First-principles data

Calculations on monoclinic As1 Sn3 Te7 Zr1 (Cm) (far pair) with GGA-PBE yield a density of states within about 0.4 eV of the Fermi level of 0.575 states/eV per atom.
Calculations on a neutral Ni vacancy in Fe3CoPtNi (P3m1) (36-atom cell) with LDA yield a density of states within about 0.4 eV of the Fermi level of 1.037 states/eV per atom, a spin polarisation near the Fermi level of -9.37 %, a net spin moment of the cell of 58.11 μB and a largest spin moment on one atom of 2.626 μB.
With r²SCAN, we obtain for cubic ordered Hf₀.₂₅Zr₀.₇₅N (Pm3̄m) a density of states within about 0.4 eV of the Fermi level of 0.315 states/eV per atom and an energy of mixing from HfN and ZrN in the Fm-3m structure of 1.242 meV/atom.
Calculations on gallium substituting for silicon (Ga_Si) (4-fold site) in trigonal C1 Ge1 Si2 (P3m1) (1 in 18) with GGA-PBE (remark: doubtful) yield a density of states within about 0.4 eV of the Fermi level of 0.239 states/eV per atom.
With GGA-PBE, we obtain for germanium substituting for silicon (Ge_Si) (9-fold site) in alpha-pentatantalum trisilicide (I4/mcm) (8.33% Ge) a density of states within about 0.4 eV of the Fermi level of 0.369 states/eV per atom.
Calculations on trigonal ordered HfSe₁.₅Te₀.₅ (P3m1) with LDA yield a density of states within about 0.4 eV of the Fermi level of 0.177 states/eV per atom.
With LDA, we obtain for a neutral Si interstitial in Co4NiSi10 (C2/m) (45-atom cell) a density of states within about 0.4 eV of the Fermi level of 0.234 states/eV per atom.
Calculations on WTiO4 (Cmmm) with revPBE (remark: doubtful: the average over energy may be far from the value at the Fermi level itself, and can even change the other way) yield a density of states within about 0.4 eV of the Fermi level of 0.546 states/eV per atom.
With GGA-PBEsol, we obtain for silicon substituting for boron (Si_B) (site 6 of 6) in monoclinic As1 B2 N1 (Pm) (16.7% Si) a density of states within about 0.4 eV of the Fermi level of 0.169 states/eV per atom.
With WC, we obtain for O substituting for N in VTiCN (R3m) (25% O) a density of states within about 0.4 eV of the Fermi level of 0.364 states/eV per atom.
Calculations on monoclinic Ag2 Pt3 (C2/m) with TPSS yield a density of states within about 0.4 eV of the Fermi level of 0.864 states/eV per atom.
With GGA-PBEsol, we obtain for Sr substituting for Th in ThCu2Si2 (I4/mmm) (1 in 5) a density of states within about 0.4 eV of the Fermi level of 0.268 states/eV per atom.
Calculations on Ti2GeSi3 (P2) with GGA-PBEsol yield a density of states within about 0.4 eV of the Fermi level of 0.358 states/eV per atom.
Calculations on trigonal Mo1 S2 Se2 Ti1 (P3m1) with rev-vdW-DF2 yield a density of states within about 0.4 eV of the Fermi level of 0.306 states/eV per atom.
With GGA-PBE, we obtain for 4Hb-TaSe2 (P63/mmc) a density of states within about 0.4 eV of the Fermi level of 0.532 states/eV per atom.
Calculations on the neutral strontium vacancy (V_Sr) in tetragonal Au1 Si3 Sr1 (I4mm) (25-atom cell) with GGA-PBEsol yield a density of states within about 0.4 eV of the Fermi level of 0.331 states/eV per atom.
With GGA-PBE, we obtain for monoclinic C1 Ge1 Si4 (Pm) (remark: doubtful) a density of states within about 0.4 eV of the Fermi level of 0.180 states/eV per atom.
Calculations on C substituting for N (site 1 of 2) in HfTi2N3 (Immm) (16.7% C) with LDA yield a density of states within about 0.4 eV of the Fermi level of 0.367 states/eV per atom.
Calculations on phosphorus substituting for sulfur (P_S) (site 3 of 4) in hexagonal Mo3 S8 Ta1 (P6̄m2) (1 in 24) with LDA yield a density of states within about 0.4 eV of the Fermi level of 0.281 states/eV per atom.
With GGA-PBE, we obtain for ruthenium substituting for molybdenum (Ru_Mo) in monoclinic Li1 Mo1 N2 (Cm) (under +2% of biaxial strain in the (10-10) plane (on the ordered crystal's own axes), 25% Ru) a density of states within about 0.4 eV of the Fermi level of 0.219 states/eV per atom.
Calculations on niobium substituting for tantalum (Nb_Ta) in a sheet of TaS₂ (tantalum disulphide) (14.3% Nb) with GGA-PBEsol yield a density of states within about 0.4 eV of the Fermi level of 0.441 states/eV per atom.
With PBE+D4, we obtain for neutral antisite aluminum on the gallium sublattice (Al_Ga) in trigonal Al1 As1 Ga1 N1 (P3m1) (36-atom cell) (remark: doubtful) a density of states within about 0.4 eV of the Fermi level of 0.122 states/eV per atom.
Calculations on tantalum substituting for titanium (Ta_Ti) (site 3 of 3) in monoclinic ordered Hf₀.₂₅Ti₀.₇₅Si₀.₅Ge₀.₅ (Pm) (16.7% Ta) with WC (remark: doubtful: the average over energy may be far from the value at the Fermi level itself, and can even change the other way) yield a density of states within about 0.4 eV of the Fermi level of 0.480 states/eV per atom.
With LDA, we obtain for molybdenum substituting for tantalum (Mo_Ta) in tetragonal C2 Ta1 Zr1 (P4/mmm) (under -1.6% of biaxial strain in the (001) plane, 1 in 8) a density of states within about 0.4 eV of the Fermi level of 0.268 states/eV per atom.